| Crystal | Symmetry | Case | Theory | Frequency below which phonons contribute 50% of κ_L [cm⁻¹] | Frequency below which phonons contribute 90% of κ_L [cm⁻¹] |
|---|---|---|---|---|---|
| orthorhombic Ba2GeSe4 | Ama2, orthorhombic | 600 K | r2SCAN+rVV10 | 25 | 104 |